DFT results

[DFT-LDA] Nb2Ru3Ti2W (#107) (remark: doubtful: it includes the strain energy of another functional's geometry): ΔE relative to the P4mm ordered structure (17% unlike pairs) = -16.81 meV per atom